Computed values

Calculations on the (100) surface of Ag3Al [C2/m] (6.0 Å film) with HSE06 yield a work function of 4.23 eV. Calculations on neutral V_{P} (next to 1 As and 3 Ga) in Ga3P2As [C2/m, monoclinic] (cell size N_atoms = 36) with WC yield a computed widest gap near the Fermi level of 0.261 eV and a computed gap between filled and empty levels of 0.000 eV.